Calculated properties

Formula; Symmetry; Functional; Result
Ni₂Pt₂Cu₃; C2/m; r2SCAN meta-GGA; "Ni 3d orbital occupancy per atom 8.8; occupied Ni 3d band center relative to the Fermi level -1.88 eV; Pt 5d orbital occupancy per atom 9.2; occupied Pt 5d band center relative to the Fermi level -3.51 eV; Cu 3d orbital occupancy per atom 9.7; occupied Cu 3d band center relative to the Fermi level -2.66 eV"
CH₃O₃PPb; R3̄; r2SCAN+rVV10; ΔE_f -1.2 eV per atom
TiVB₄; Immm; r2SCAN meta-GGA; "titanium electric field gradient (V_zz) 1.58 ×10²¹ V/m²; electric field gradient asymmetry η at the titanium nucleus 0.20; magnitude of e²qQ/h at the Ti site 9.42 MHz; highest-frequency Ti NQR line 2.01 MHz; vanadium electric field gradient (V_zz) 2.09 ×10²¹ V/m²; electric field gradient asymmetry η at the vanadium nucleus 0.28"
Y₃Bi₂Te; P3̄m1; r2SCAN+rVV10; "occupied Te 5s band center relative to the Fermi level -12.84 eV; Te 5p orbital occupancy per atom 4.6; occupied Te 5p band center relative to the Fermi level -4.55 eV"
Ba3Bi2O6; I4/mmm; r2SCAN meta-GGA; "elastic stiffness constant C11 168 GPa; elastic stiffness constant C12 42.7 GPa; elastic stiffness constant C13 35.5 GPa; elastic stiffness constant C33 141 GPa; elastic stiffness constant C44 15.0 GPa; elastic stiffness constant C66 41.8 GPa"
Ba₃Ni₄Ge₄; Immm; r2SCAN meta-GGA; "Bader volume averaged over Ba sites 25.4 Å³; Bader volume averaged over Ni sites 17.7 Å³; Bader volume averaged over Ge sites 22.9 Å³"
PbSn₂Po₃; Immm; r2SCAN+rVV10; "Sn 5p orbital occupancy per atom 2.0; occupied Sn 5p band center relative to the Fermi level -3.28 eV; Po 6p orbital occupancy per atom 4.2; occupied Po 6p band center relative to the Fermi level -2.67 eV"
HoFe2Si2; I4/mmm; r2SCAN meta-GGA; "bulk resistivity times mean free path along the axis where the product is largest 25.4 ×10⁻¹⁶ Ω m²; spin polarization of the current 85 %"
ZrRuAl; Cmcm; r2SCAN meta-GGA; "zirconium electric field gradient (V_zz) 7.35 ×10²¹ V/m²; electric field gradient asymmetry η at the zirconium nucleus 0.21; magnitude of e²qQ/h at the Zr site 31.3 MHz; highest-frequency Zr NQR line 9.30 MHz; ruthenium electric field gradient (V_zz) -3.17 ×10²¹ V/m²; electric field gradient asymmetry η at the ruthenium nucleus 0.62"
VNi₂Pt₈; C2/m; r2SCAN meta-GGA; "V atomic magnetic moment μ(V) -1.30 μ_B; Ni atomic magnetic moment μ(Ni) 0.96 μ_B"
Nb; Im-3m; r2SCAN meta-GGA; "lightness (L*) 78; a* coordinate in CIELAB color space 2; color parameter b* -3; C* (CIELAB color) 4"
TaVO5; P21/c; r2SCAN meta-GGA; "Ta 5d orbital occupancy per atom 2.2; occupied Ta 5d band center relative to the valence band maximum -3.71 eV; V 3d orbital occupancy per atom 2.9; occupied V 3d band center relative to the valence band maximum -3.33 eV; O 2p orbital occupancy per atom 4.8; occupied O 2p band center relative to the valence band maximum -2.31 eV"